Simulation summary

amorphous mixed oxide of indium, gallium and zinc in the atomic proportions 2:3:1, H atom (neighbours Zn at 1.69 Å (which has 4 O), In at 1.91 Å (4 O); nearest O at 2.51 and 2.69 Å) at an O vacancy holding one H (charge -1; as H on metal; the missing O was bonded to 1 In, 1 Ga and 1 Zn; nearest metals In at 1.8 Å, Zn at 2.1 Å, Ga at 2.3 Å, In at 3.2 Å and In at 3.3 Å) by LAK on r2SCAN geometries (remark: such values missed their lab check, which had only other elements; a learned potential made the glass; it may ionize in a larger cell; metals trap two of the electrons, and in HSE06 such forms are almost never as stable as charge +1; includes a lasting rearrangement of the glass) => C_Q (e²qQ/h) of ²H 0.061 MHz, EFG asymmetry parameter η 0.27
amorphous mixed oxide of indium, gallium and zinc in the atomic proportions 1:1:2, H atom (neighbours Zn at 1.68 Å (which has 3 O), In at 1.91 Å (5 O); nearest O at 2.66 and 2.75 Å) at an O vacancy holding two H (charge 0; as two H on metals; the missing O was bonded to 2 In and 2 Zn; nearest metals Zn at 1.8 Å, In at 2.2 Å, In at 2.4 Å, Zn at 2.6 Å and Ga at 3.3 Å) by r²SCAN (remark: such values missed their lab check, which had only other elements; a learned potential made the glass) => C_Q (e²qQ/h) of ²H 0.053 MHz, EFG asymmetry parameter η 0.51
indium gallium oxide (amorphous, 1 In per 1 Ga), H atom (of a hydroxyl; nearest O at 0.995 and 1.54 Å; its O has In at 2.11 Å (which has 5 O), In at 2.18 Å (5 O), In at 2.27 Å (6 O)) at interstitial H (charge -1; as a hydroxyl; nearest metals Ga at 2.3 Å, Ga at 2.6 Å, In at 2.6 Å, Ga at 2.7 Å and In at 2.7 Å) by r²SCAN (remark: such values missed their lab check, which had only other elements; a learned potential made the glass; metals trap two of the electrons, and in HSE06 such forms are almost never as stable as charge +1; includes a lasting rearrangement of the glass) => C_Q (e²qQ/h) of ²H 0.193 MHz, EFG asymmetry parameter η 0.06
amorphous mixed oxide of indium, gallium and zinc in the atomic proportions 1:2:1, H atom (neighbours Ga at 1.61 Å (which has 3 O), Zn at 1.78 Å (3 O); nearest O at 2.45 and 2.56 Å; H at 2.23 Å) at an O vacancy holding two H (charge 0; as two H on metals; the missing O was bonded to 2 Ga and 1 Zn; nearest metals Zn at 1.7 Å, Ga at 1.9 Å, Ga at 2.1 Å, Ga at 3.1 Å and Zn at 3.3 Å) by r²SCAN (remark: such values missed their lab check, which had only other elements; a learned potential made the glass) => C_Q (e²qQ/h) of ²H 0.079 MHz, EFG asymmetry parameter η 0.24
Ga2O3 (amorphous), H atom (neighbours Ga at 1.60 Å (which has 3 O); nearest O at 2.56 and 2.64 Å) at an O vacancy holding two H (charge +2; as one H on metal and a hydroxyl; the missing O was bonded to 3 Ga; nearest metals Ga at 1.9 Å, Ga at 2.3 Å, Ga at 2.5 Å, Ga at 2.7 Å and Ga at 2.9 Å) by r²SCAN (remark: such values missed their lab check, which had only other elements; a learned potential made the glass) => C_Q (e²qQ/h) of ²H 0.065 MHz, EFG asymmetry parameter η 0.04
amorphous Ga-Zn oxide (Ga:Zn = 1:1), H atom (of a hydroxyl; nearest O at 0.978 and 2.10 Å; its O has Zn at 2.05 Å (which has 4 O), Ga at 2.08 Å (5 O), Zn at 2.15 Å (4 O)) at interstitial H (charge +1; as a hydroxyl; nearest metals Zn at 2.4 Å, Ga at 2.4 Å, Zn at 2.4 Å, Ga at 2.6 Å and Zn at 3.0 Å) by LAK on r2SCAN geometries (remark: such values missed their lab check, which had only other elements; a learned potential made the glass) => C_Q (e²qQ/h) of ²H 0.257 MHz, EFG asymmetry parameter η 0.03
amorphous Ga-Zn oxide (Ga:Zn = 1:5), H atom (neighbours Ga at 1.61 Å (which has 3 O), Zn at 1.78 Å (4 O); nearest O at 2.60 and 2.65 Å) at an O vacancy holding one H (charge +1; as H on metal; the missing O was bonded to 1 Ga and 3 Zn; nearest metals Zn at 1.9 Å, Ga at 2.0 Å, Zn at 2.0 Å, Zn at 2.4 Å and Zn at 3.1 Å) by LAK on r2SCAN geometries (remark: such values missed their lab check, which had only other elements; a learned potential made the glass) => C_Q (e²qQ/h) of ²H 0.074 MHz, EFG asymmetry parameter η 0.32
indium gallium oxide (amorphous, 1 In per 2 Ga), H atom (of a hydroxyl; nearest O at 1.008 and 1.63 Å; its O has Ga at 1.87 Å (which has 4 O), Ga at 2.20 Å (5 O), Ga at 2.31 Å (5 O)) at interstitial H (charge +1; as a hydroxyl; nearest metals Ga at 2.2 Å, Ga at 2.4 Å, Ga at 2.7 Å, Ga at 2.7 Å and Ga at 2.8 Å) by HSE06 on r2SCAN geometries (remark: such values missed their lab check, which had only other elements; a learned potential made the glass; includes a lasting rearrangement of the glass) => C_Q (e²qQ/h) of ²H 0.175 MHz, EFG asymmetry parameter η 0.12
indium zinc oxide (amorphous, 1 In per 2 Zn), H atom (neighbours Zn at 1.68 Å (which has 3 O), Zn at 1.76 Å (3 O), In at 1.97 Å (3 O); nearest O at 2.74 and 2.74 Å) at an O vacancy with two H 4.3 Å away (charge 0; as two H on metals; the missing O was bonded to 4 In; the metals nearest to the vacant site are In at 2.2 Å, In at 2.7 Å, In at 2.7 Å, In at 2.9 Å and Zn at 3.0 Å) by HSE06 on r2SCAN geometries (remark: such values missed their lab check, which had only other elements; a learned potential made the glass; includes a lasting rearrangement of the glass) => C_Q (e²qQ/h) of ²H -0.056 MHz, EFG asymmetry parameter η 0.12
amorphous In-Ga oxide (In:Ga = 3:1), H atom (neighbours In at 1.88 Å (which has 4 O), In at 2.07 Å (5 O); nearest O at 2.60 and 2.75 Å) at an O vacancy holding one H (charge +1; as H on metal; the missing O was bonded to 4 In; nearest metals In at 2.0 Å, In at 2.2 Å, In at 2.4 Å, In at 2.6 Å and In at 3.3 Å) by LAK on r2SCAN geometries (remark: such values missed their lab check, which had only other elements; a learned potential made the glass) => C_Q (e²qQ/h) of ²H 0.045 MHz, EFG asymmetry parameter η 0.28
gallium zinc oxide (amorphous, 5 Ga per 1 Zn), H atom (neighbours Ga at 1.55 Å (which has 4 O), Ga at 2.20 Å (3 O); nearest O at 2.56 and 2.61 Å) at an O vacancy holding one H (charge -1; as H on metal; the missing O was bonded to 3 Ga; nearest metals Ga at 1.9 Å, Ga at 2.0 Å, Ga at 2.5 Å, Ga at 2.9 Å and Zn at 3.0 Å) by r²SCAN (remark: such values missed their lab check, which had only other elements; a learned potential made the glass; metals trap two of the electrons; includes a lasting rearrangement of the glass) => C_Q (e²qQ/h) of ²H 0.081 MHz, EFG asymmetry parameter η 0.07
indium zinc oxide (amorphous, 5 In per 1 Zn), H atom (neighbours Zn at 1.75 Å (which has 4 O), In at 2.06 Å (5 O), In at 2.13 Å (5 O), In at 2.30 Å (4 O); nearest O at 2.41 and 2.47 Å) at an O vacancy with one H 3.4 Å away (charge -1; as H on metal; the missing O was bonded to 3 In and 1 Zn; the metals nearest to the vacant site are In at 1.7 Å, In at 2.0 Å, In at 2.4 Å, In at 2.5 Å and Zn at 3.7 Å) by HSE06 on r2SCAN geometries (remark: such values missed their lab check, which had only other elements; a learned potential made the glass; the structure isn't a minimum in HSE06; it may ionize in a larger cell; metals trap two of the electrons, and in HSE06 such forms are almost never as stable as charge +1) => C_Q (e²qQ/h) of ²H 0.022 MHz, EFG asymmetry parameter η 0.77
indium zinc oxide (amorphous, 2 In per 1 Zn), H atom (neighbours Zn at 1.91 Å (which has 4 O), In at 2.01 Å (6 O), Zn at 2.06 Å (4 O); nearest O at 2.59 and 2.62 Å) at interstitial H (charge -1; as H on metal; nearest metals Zn at 1.9 Å, In at 2.0 Å, Zn at 2.1 Å, Zn at 2.8 Å and In at 3.3 Å) by HSE06 on r2SCAN geometries (remark: such values missed their lab check, which had only other elements; a learned potential made the glass; usually not the lowest form at this charge) => C_Q (e²qQ/h) of ²H 0.020 MHz, EFG asymmetry parameter η 0.67
amorphous mixed oxide of indium, gallium and zinc in the atomic proportions 3:2:1, H atom (neighbours Ga at 1.62 Å (which has 4 O), In at 2.19 Å (5 O); nearest O at 2.51 and 2.52 Å) at an O vacancy holding one H (charge -1; as H on metal; the missing O was bonded to 2 In and 1 Ga; nearest metals Ga at 1.9 Å, In at 2.3 Å, In at 2.3 Å, In at 3.3 Å and In at 3.5 Å) by HSE06 on r2SCAN geometries (remark: such values missed their lab check, which had only other elements; a learned potential made the glass; it may ionize in a larger cell; metals trap two of the electrons, and in HSE06 such forms are almost never as stable as charge +1) => C_Q (e²qQ/h) of ²H 0.055 MHz, EFG asymmetry parameter η 0.57
amorphous In-Ga-Zn oxide (In:Ga:Zn = 2:1:2), H atom (of a hydroxyl; nearest O at 1.000 and 1.70 Å; its O has Ga at 1.82 Å (which has 4 O), Zn at 1.99 Å (4 O)) at interstitial H (charge -1; as a hydroxyl; nearest metals Ga at 2.3 Å, Zn at 2.4 Å, In at 2.9 Å, Zn at 3.1 Å and In at 3.3 Å) by r²SCAN (remark: such values missed their lab check, which had only other elements; a learned potential made the glass; the structure isn't a minimum in HSE06; metals trap two of the electrons, and in HSE06 such forms are almost never as stable as charge +1; includes a lasting rearrangement of the glass) => C_Q (e²qQ/h) of ²H 0.193 MHz, EFG asymmetry parameter η 0.17
amorphous mixed oxide of indium, gallium and zinc in the atomic proportions 1:3:2, H atom (of a hydroxyl; nearest O at 0.971 and 2.34 Å; its O has Zn at 2.06 Å (which has 4 O), Ga at 2.07 Å (6 O), In at 2.50 Å (4 O)) at interstitial H (charge -1; as a hydroxyl; nearest metals Ga at 2.4 Å, Zn at 2.5 Å, In at 2.6 Å, Zn at 2.8 Å and Zn at 2.8 Å) by r²SCAN (remark: such values missed their lab check, which had only other elements; a learned potential made the glass; metals trap two of the electrons, and in HSE06 such forms are almost never as stable as charge +1) => C_Q (e²qQ/h) of ²H 0.287 MHz, EFG asymmetry parameter η 0.03
amorphous In-Zn oxide (In:Zn = 1:3), H atom (neighbours Zn at 1.66 Å (which has 3 O), In at 2.01 Å (3 O); nearest O at 2.53 and 2.56 Å) at an O vacancy holding one H (charge -1; as H on metal; the missing O was bonded to 1 In and 3 Zn; nearest metals In at 1.5 Å, Zn at 1.8 Å, Zn at 1.9 Å, Zn at 2.2 Å and In at 3.3 Å) by HSE06 on r2SCAN geometries (remark: such values missed their lab check, which had only other elements; a learned potential made the glass; it may ionize in a larger cell; metals trap two of the electrons, and in HSE06 such forms are almost never as stable as charge +1) => C_Q (e²qQ/h) of ²H 0.055 MHz, EFG asymmetry parameter η 0.27
gallium zinc oxide (amorphous, 2 Ga per 1 Zn), H atom (of a hydroxyl; nearest O at 0.986 and 1.74 Å; its O has Ga at 2.00 Å (which has 3 O), Zn at 2.07 Å (5 O), Zn at 2.23 Å (4 O)) at interstitial H (charge -1; as a hydroxyl; nearest metals Zn at 2.4 Å, Ga at 2.4 Å, Ga at 2.4 Å, Zn at 2.5 Å and Ga at 2.6 Å) by HSE06 on r2SCAN geometries (remark: such values missed their lab check, which had only other elements; a learned potential made the glass; metals trap two of the electrons; includes a lasting rearrangement of the glass) => C_Q (e²qQ/h) of ²H 0.226 MHz, EFG asymmetry parameter η 0.09
amorphous mixed oxide of indium, gallium and zinc in the atomic proportions 1:4:1, H atom (neighbours Zn at 1.64 Å (which has 4 O), Zn at 1.78 Å (4 O); nearest O at 2.44 and 2.48 Å) at an O vacancy holding one H (charge -1; as H on metal; the missing O was bonded to 3 Ga and 1 Zn; nearest metals Ga at 1.5 Å, Ga at 1.8 Å, Zn at 2.2 Å, Ga at 2.4 Å and Zn at 3.4 Å) by HSE06 on r2SCAN geometries (remark: such values missed their lab check, which had only other elements; a learned potential made the glass; it may ionize in a larger cell; metals trap two of the electrons, and in HSE06 such forms are almost never as stable as charge +1) => C_Q (e²qQ/h) of ²H 0.049 MHz, EFG asymmetry parameter η 0.69
amorphous mixed oxide of indium, gallium and zinc in the atomic proportions 5:1:6, H atom (neighbours Zn at 1.69 Å (which has 4 O), Zn at 1.93 Å (4 O), In at 2.27 Å (5 O); nearest O at 2.54 and 2.60 Å) at interstitial H (charge -1; as H on metal; nearest metals Zn at 1.7 Å, Zn at 1.9 Å, In at 2.3 Å, Zn at 2.5 Å and Zn at 3.1 Å) by LAK on r2SCAN geometries (remark: such values missed their lab check, which had only other elements; a learned potential made the glass; usually not the lowest form at this charge; includes a lasting rearrangement of the glass) => C_Q (e²qQ/h) of ²H 0.044 MHz, EFG asymmetry parameter η 0.43
amorphous mixed oxide of indium, gallium and zinc in the atomic proportions 5:1:3, H atom (neighbours Zn at 1.66 Å (which has 3 O), Zn at 1.77 Å (4 O); nearest O at 2.76 and 2.82 Å) at an O vacancy holding one H (charge -1; as H on metal; the missing O was bonded to 2 In and 2 Zn; nearest metals Zn at 1.7 Å, Zn at 2.0 Å, In at 2.3 Å, In at 2.4 Å and Ga at 3.5 Å) by LAK on r2SCAN geometries (remark: such values missed their lab check, which had only other elements; a learned potential made the glass; it may ionize in a larger cell; metals trap two of the electrons, and in HSE06 such forms are almost never as stable as charge +1) => C_Q (e²qQ/h) of ²H 0.061 MHz, EFG asymmetry parameter η 0.34
amorphous mixed oxide of indium, gallium and zinc in the atomic proportions 2:1:3, H atom (neighbours In at 1.76 Å (which has 4 O), Zn at 1.99 Å (4 O); nearest O at 2.48 and 2.52 Å; H at 2.17 Å) at an O vacancy holding two H (charge 0; as two H on metals; the missing O was bonded to 3 In and 1 Zn; nearest metals In at 2.0 Å, Zn at 2.3 Å, In at 2.5 Å, In at 2.5 Å and Zn at 2.6 Å) by LAK on r2SCAN geometries (remark: such values missed their lab check, which had only other elements; a learned potential made the glass) => C_Q (e²qQ/h) of ²H 0.064 MHz, EFG asymmetry parameter η 0.06
amorphous mixed oxide of indium, gallium and zinc in the atomic proportions 1:1:4, H atom (neighbours Zn at 1.57 Å (which has 3 O), In at 2.02 Å (4 O); nearest O at 2.36 and 2.54 Å) at an O vacancy with one H 3.6 Å away (charge -1; as H on metal; the missing O was bonded to 2 In and 2 Zn; the metals nearest to the vacant site are In at 1.8 Å, In at 2.1 Å, Zn at 2.3 Å, Zn at 2.4 Å and In at 3.5 Å) by r²SCAN (remark: such values missed their lab check, which had only other elements; a learned potential made the glass; it may ionize in a larger cell; metals trap two of the electrons, and in HSE06 such forms are almost never as stable as charge +1) => C_Q (e²qQ/h) of ²H 0.078 MHz, EFG asymmetry parameter η 0.23
In2O3 (amorphous), H atom (of a hydroxyl; nearest O at 0.988 and 1.75 Å; its O has In at 2.21 Å (which has 5 O), In at 2.30 Å (5 O), In at 2.37 Å (6 O)) at interstitial H (charge -1; as a hydroxyl; nearest metals In at 2.3 Å, In at 2.6 Å, In at 2.7 Å, In at 2.9 Å and In at 3.0 Å) by HSE06 on r2SCAN geometries (remark: such values missed their lab check, which had only other elements; a learned potential made the glass; metals trap two of the electrons, and in HSE06 such forms are almost never as stable as charge +1; includes a lasting rearrangement of the glass) => C_Q (e²qQ/h) of ²H 0.220 MHz, EFG asymmetry parameter η 0.07